DFT results

Compound, Space group, System, Functional, Remark, Electron effective mass [mₑ]
WMo3S6Se2, Cm, at 6 GPa, r2SCAN+D3(BJ), doubtful, 0.49
AgHgBiS3, Cc, -, DFT (LDA), -, 0.40
SrBaF4, No. 123, -, DFT-PBEsol, -, 0.53
PZT 50/50, No. 99, -, DFT-PBE, doubtful, 1.05